When Mg8CuGa2 (C2/m) is calculated with r²SCAN, the worst-axis ρ0λ is 15.9 ×10⁻¹⁶ Ω m².
When Ba4PtAg3 (Pmm2) is calculated with r²SCAN, the worst-axis ρ0λ is 43.1 ×10⁻¹⁶ Ω m².